First-principles data

Q: What does GLLB-SC give for TlCl2Br (#8) (remark: doubtful)?
A: The hole mass (harmonic mean over directions) is 2.230 m_e.

Q: What does r²SCAN+rVV10 give for MgGa2Te4 (I-42m) (remark: doubtful)?
A: The hole mass (harmonic mean over directions) is 0.301 m_e.

Task: estimate the PBEsol+D3(BJ) result for MgCd4Se2Te3 (#8).
Answer: hole mass (harmonic mean over directions) 0.209 m_e

Task: estimate the rev-vdW-DF2 result for Ca2SCl2 (#166) (remark: doubtful).
Answer: hole mass (harmonic mean over directions) 0.967 m_e

Q: What does r²SCAN give for BeAg2SnS4 (I-42m)?
A: The hole mass (harmonic mean over directions) is 0.388 m_e.

Task: estimate the r²SCAN+rVV10 result for Pb4SnS5 (#87) (remark: doubtful: the gap is so narrow that the bands may be inverted).
Answer: hole mass (harmonic mean over directions) 0.105 m_e

Q: What does GGA-PBEsol give for Cu4P4As3N5 (#1) (remark: doubtful: the gap is so narrow that the bands may be inverted)?
A: The hole mass (harmonic mean over directions) is 1.112 m_e.

Q: What does GGA-PBEsol give for Mg4SiGe3P2As6 (P1)?
A: The hole mass (harmonic mean over directions) is 0.201 m_e and the energy of mixing from Mg2Si2PAs3 and Mg2Ge2PAs3 in the C2 structure is 0.326 meV/atom.

Task: estimate the HSEsol result for InCdTiCl6 (#149).
Answer: hole mass (harmonic mean over directions) 4.423 m_e and largest spin moment on one atom 0.879 μB

Q: What does GGA-PBEsol give for Y3In3Se5S (#8)?
A: The hole mass (harmonic mean over directions) is 0.236 m_e, the shear modulus (Hill average) is 20.21 GPa, the Young's modulus (Hill average) is 51.95 GPa, the highest zone-centre vibration of the computed cell is 232.4 cm⁻¹, the energy of mixing from YInSe2 and YInS2 in the R3m structure is 0.177 meV/atom and the Poisson's ratio (Hill average) is 0.285.

Q: What does r²SCAN give for CsRbCdSnTe4 (I222)?
A: The hole mass (harmonic mean over directions) is 0.604 m_e and the energy of mixing from Rb2CdSnTe4 and Cs2CdSnTe4 in the I-42m structure is 3.340 meV/atom.

Q: What does r²SCAN+D3(BJ) give for Ga2Te3Se2 (C2/m)?
A: The hole mass (harmonic mean over directions) is 0.530 m_e, the shear modulus (Hill average) is 14.41 GPa and the Young's modulus (Hill average) is 34.75 GPa.

Task: estimate the r²SCAN+D3(BJ) result for a sheet of In8Te2Se3S3 (Cm) (2 layers).
Answer: hole mass (harmonic mean over directions) 0.328 m_e

Q: What does r²SCAN give for Zr3Ni4Bi2Sb2 (I-42m)?
A: The hole mass (harmonic mean over directions) is 0.556 m_e.

Q: What does r²SCAN give for MgGaAlS3Se (#1)?
A: The hole mass (harmonic mean over directions) is 1.328 m_e.

Task: estimate the GGA-PBEsol result for Na3Bi3ZrS8 (#166).
Answer: hole mass (harmonic mean over directions) 0.471 m_e

Task: estimate the optB86b-vdW result for potassium hafnium fluoride (K2HfF6) (#189) (remark: doubtful).
Answer: hole mass (harmonic mean over directions) 8.156 m_e

Q: What does v2-sregTM give for boron monoselenide (BSe) (#42)?
A: The hole mass (harmonic mean over directions) is 0.725 m_e.

Task: estimate the r²SCAN+D3(BJ) result for PtS2Cl2 (#12) (remark: doubtful).
Answer: hole mass (harmonic mean over directions) 0.653 m_e

Q: What does r²SCAN+D3(BJ) give for an ultrathin sheet of Te2As2S (#166) (3 layers)?
A: The hole mass (harmonic mean over directions) is 1.036 m_e.

Q: What does vdW-DF3-opt2 give for GaAl4As5 (#119)?
A: The hole mass (harmonic mean over directions) is 0.198 m_e.

Q: What does mTASK give for Li2Sr2AsP (#26)?
A: The hole mass (harmonic mean over directions) is 0.517 m_e.

Q: What does GGA-PBEsol give for LiBaSr3B3N6 (#166)?
A: The hole mass (harmonic mean over directions) is 0.734 m_e.

Q: What does r²SCAN give for In3AlP2Sb2 (Cmm2)?
A: The hole mass (harmonic mean over directions) is 0.139 m_e and the highest zone-centre vibration of the computed cell is 362.7 cm⁻¹.

Task: estimate the BEEF-vdW result for an ultrathin sheet of W2S3Te (#12) (3 layers).
Answer: hole mass (harmonic mean over directions) 0.744 m_e

Q: What does HSE06+D3(BJ) give for CuS2C2O6F6 (#2)?
A: The hole mass (harmonic mean over directions) is 2.745 m_e and the largest spin moment on one atom is 0.825 μB.

Task: estimate the rVV10 result for an ultrathin sheet of CaMnCl6 (#5) (1 layer).
Answer: hole mass (harmonic mean over directions) 7.814 m_e and largest spin moment on one atom 2.803 μB

Task: estimate the r²SCAN result for CsZnAs (#187) (remark: doubtful).
Answer: hole mass (harmonic mean over directions) 0.183 m_e

Task: estimate the r²SCAN result for CsRbAg2SSe (#6) (remark: doubtful: two programs disagree under PBEsol).
Answer: hole mass (harmonic mean over directions) 1.371 m_e

Task: estimate the r²SCAN result for La6SeSO6 (#146).
Answer: hole mass (harmonic mean over directions) 2.408 m_e and energy of mixing from La3SO3 and La3SeO3 in the R-3 structure 2.583 meV/atom

Q: What does GGA-PBEsol give for Ba2UMnS4O2 (#139) (remark: doubtful: the gap is so narrow that the bands may be inverted)?
A: The hole mass (harmonic mean over directions) is 1.754 m_e.

Q: What does r²SCAN+D3(BJ) give for SbAsSe4 (#8)?
A: The hole mass (harmonic mean over directions) is 0.261 m_e and the energy of mixing from AsSe2 and SbSe2 in the C2/m structure is 8.823 meV/atom.